cubic TiRuCoGa (F-43m), at 2 GPa | HSE06 (remark: doubtful) | theoretical band gap: 0.46 eV